Crystal & Case & Method & Remark & Shortest bond from adsorbate Rh to surface Al [Å] & Shortest bond from adsorbate Rh to surface Rh [Å] & Shortest bond from adsorbate C to surface Rh [Å] & Longest Rh-C bond length within the adsorbate [Å] & Longest C-C bond length within the adsorbate [Å] & Longest C-O bond length within the adsorbate [Å] \\
\hline
Rh(CH2CHCH2)(CO)2 on the Al/Rh-terminated (110) surface of RhAl at an initial C2H5 coverage of 4.0 nm⁻² & 1.01 nm² of surface per periodic cell & rev-vdW-DF2 & the layer rearranges into a higher form than its reference, and a lower one may exist & 2.51 & 2.81 & 1.97 & 2.22 & 1.41 & 1.19 \\